Simulation summary

[PET-OMat-S+D3(BJ) (machine-learned potential)] SbAs3Se6 (space group P21/m): energy of formation = -0.14 eV/atom
[r2SCAN+D3(BJ)] A7 P (space group R-3m), +1% uniaxial strain along [1-100], other dimensions held: mean distance to the nearest neighbour = 2.286 Å, shortest distance from P to its first shell of neighbours = 2.286 Å, longest distance from P to its first shell of neighbours = 2.307 Å
[DFT-LDA] delafossite CuInO2 (space group R-3m), -1% uniaxial strain along [1-100]: calculated smallest direct gap = 0.772 eV
[HSE] Sc4Pt3In (space group R-3m): density of states within about 0.2 eV of the Fermi level = 0.455 states/eV per atom